Computed values

With GLLB-SC, we obtain for Ge2Y2Te5 (P-3m1, trigonal) (-0.5% [1-100] uniaxial strain) a mean electron effective mass of 0.46 electron masses.